{"formula": "gas-phase reaction Zr(NMe2)3 → Zr(NMe2)2 + NMe2", "xc": "r2SCAN-D4//PBE0-D3(BJ)", "remark": "not checked against measurements; a ground state's spin is unsure", "reaction enthalpy for bond cleavage at 298 K [kJ mol⁻¹]": 360.2}
{"formula": "gas-phase reaction Co(CO)2(NO)(NMe3) → Co(CO)2(NO) + NMe3", "xc": "ωB97M(2)//PBE0-D3(BJ)", "remark": "this method missed its lab check", "reaction enthalpy for bond cleavage at 298 K [kJ mol⁻¹]": 145.3}
{"formula": "gas-phase reaction IrCp(CO)(thf) → IrCp(thf) + CO", "case": "thf: tetrahydrofuran", "xc": "PBE0-D3(BJ)", "remark": "not checked against measurements", "reaction enthalpy for bond cleavage at 298 K [kJ mol⁻¹]": 289.8, "entropy of reaction at 298 K and 1 bar [J/(mol K)]": 174}
{"formula": "gas-phase reaction GaHMe2 → GaHMe + Me", "xc": "ωB97M(2)//PBE0-D3(BJ)", "remark": "not checked against measurements", "reaction enthalpy for bond cleavage at 298 K [kJ mol⁻¹]": 321.7}
{"formula": "gas-phase reaction HfCl3(NEtMe) → HfCl2(NEtMe) + Cl", "xc": "PBE0-D3(BJ)", "remark": "not checked against measurements", "reaction enthalpy for bond cleavage at 298 K [kJ mol⁻¹]": 508.6, "entropy of reaction at 298 K and 1 bar [J/(mol K)]": 133}
{"formula": "gas-phase reaction Ta(vinyl)Cl4 → TaCl4 + vinyl", "xc": "ωB97M(2)//PBE0-D3(BJ)", "remark": "not checked against measurements", "reaction enthalpy for bond cleavage at 298 K [kJ mol⁻¹]": 268.4}
{"formula": "gas-phase reaction SnH3(NHMe) → SnH3 + NHMe", "xc": "CCSD(T)//PBE0-D3(BJ)", "remark": "not checked against measurements", "reaction enthalpy for bond cleavage at 298 K [kJ mol⁻¹]": 279.4}
{"formula": "the gas-phase reaction AsH2Br → AsH2 + Br", "xc": "r2SCAN-D4//PBE0-D3(BJ)", "reaction enthalpy for bond cleavage at 298 K [kJ mol⁻¹]": 255.5}
{"formula": "the gas-phase reaction ScF2 → ScF + F", "xc": "r2SCAN-D4//PBE0-D3(BJ)", "remark": "not checked against measurements; a ground state's spin is unsure", "reaction enthalpy for bond cleavage at 298 K [kJ mol⁻¹]": 640.4}
{"formula": "gas-phase reaction Ir(Me-amd)3 → Ir(Me-amd)2 + Me-amd", "case": "Me-amd: N,N'-dimethylacetamidinato", "xc": "ωB97M(2)//PBE0-D3(BJ)", "remark": "not checked against measurements", "reaction enthalpy for bond cleavage at 298 K [kJ mol⁻¹]": 287.8}
{"formula": "gas-phase reaction Cu(nacnac)(CNMe) → Cu(nacnac) + CNMe", "case": "CNMe: methyl isocyanide, nacnac: N,N'-dimethyl-2,4-pentanediiminato", "xc": "ωB97M-V//PBE0-D3(BJ)", "remark": "this method missed its lab check", "reaction enthalpy for bond cleavage at 298 K [kJ mol⁻¹]": 129.5, "Gibbs free energy of reaction at 298 K and 1 bar [kJ mol⁻¹]": 90, "Gibbs free energy of reaction at 500 K and 1 bar [kJ mol⁻¹]": 60, "Gibbs free energy of reaction at 700 K and 1 bar [kJ mol⁻¹]": 30}
{"formula": "gas-phase reaction W(CO)5(PH3) → W(CO)5 + PH3", "xc": "ωB97M(2)//PBE0-D3(BJ)", "remark": "this method missed its lab check", "reaction enthalpy for bond cleavage at 298 K [kJ mol⁻¹]": 173.1}
{"formula": "the gas-phase reaction HfEt(OMe)3 → Hf(OMe)3 + Et", "xc": "ωB97M-V//PBE0-D3(BJ)", "remark": "not checked against measurements", "reaction enthalpy for bond cleavage at 298 K [kJ mol⁻¹]": 300.8, "Gibbs free energy of reaction at 298 K and 1 bar [kJ mol⁻¹]": 238, "Gibbs free energy of reaction at 500 K and 1 bar [kJ mol⁻¹]": 193, "Gibbs free energy of reaction at 700 K and 1 bar [kJ mol⁻¹]": 148}
{"formula": "the gas-phase reaction Ti(SiCl3)(NMe2)3 → Ti(NMe2)3 + SiCl3", "xc": "ωB97M(2)//PBE0-D3(BJ)", "remark": "not checked against measurements", "reaction enthalpy for bond cleavage at 298 K [kJ mol⁻¹]": 305.5}
{"formula": "gas-phase reaction W(SiMe3)F5 → WF5 + SiMe3", "xc": "PBE0-D3(BJ)", "remark": "not checked against measurements", "reaction enthalpy for bond cleavage at 298 K [kJ mol⁻¹]": 183.2, "entropy of reaction at 298 K and 1 bar [J/(mol K)]": 194}
{"formula": "gas-phase reaction Ti(tBu)Cl3 → TiCl3 + tBu", "xc": "PBE0-D3(BJ)", "reaction enthalpy for bond cleavage at 298 K [kJ mol⁻¹]": 179.3, "entropy of reaction at 298 K and 1 bar [J/(mol K)]": 191}